Simulation summary

According to DFT (PBEsol), the Cuᵢ× defect in CGe₅Si₅Sn (Pm, monoclinic) (24-atom cell, from the pure elements) has a formation energy of 0.2 eV. According to DFT (r2SCAN), the V(Zr)× defect in zirconium(IV) nitride (I4̄3d, cubic) (28-atom cell, Zr-rich) has a formation energy of 12.0 eV.